First-principles data

| compound | symmetry | case | functional | result |
|---|---|---|---|---|
| ScNbC₂ | P6₃/mmc, hexagonal | - | r2SCAN | heat of formation -0.63 eV atom⁻¹ |
| SbBr4 | P-43m | (100) surface | r2SCAN+rVV10 | E_surf 0.06 J/m2 |
| SrSc2S4 | Pnma | - | r2SCAN+rVV10 | crystallographic density Dx 3.38 g/cm3; E_compound − E_competing phases -48 meV/atom; E_coh 5.58 eV atom⁻¹ |
| Cs₂RbTa₃O₆(BO₃)₂ | Amm2, orthorhombic | - | r2SCAN | crystallographic density Dx 6.70 g/cm3; E_compound − E_competing phases 28 meV/atom; E_coh 6.43 eV atom⁻¹ |